Mo5V3 (Im-3m, cubic)
functional: r²SCAN
average volume per atom: 15 Å³ per atom

Yb3PrS6 (P2_1/m, monoclinic)
functional: r²SCAN+rVV10
average volume per atom: 23 Å³ per atom

LaPd4Cu2 (I4/mmm)
functional: r²SCAN
average volume per atom: 17 Å³ per atom

Y3CaBa3Te8 (R-3m, rhombohedral)
functional: r²SCAN+rVV10
average volume per atom: 37 Å³ per atom

AlMo6Si (Pm-3, cubic)
functional: r²SCAN
average volume per atom: 15 Å³ per atom

Pt7ScCa2P3 (I-4m2, tetragonal)
functional: r²SCAN
average volume per atom: 17 Å³ per atom

RhCs2Cl4F2 (C2/m, monoclinic)
functional: r²SCAN+rVV10
average volume per atom: 27 Å³ per atom

W2V3Ti (P-3m1, trigonal)
functional: r²SCAN
average volume per atom: 15 Å³ per atom

Ra2CrH6 (Fm-3m)
functional: r²SCAN
average volume per atom: 16 Å³ per atom

PbSr5P2 (I4/mcm, tetragonal)
functional: r²SCAN+rVV10
average volume per atom: 33 Å³ per atom

MgNbIr2 (P4/mmm)
functional: r²SCAN
average volume per atom: 16 Å³ per atom

GaPd2La2 (Immm, orthorhombic)
functional: r²SCAN
average volume per atom: 23 Å³ per atom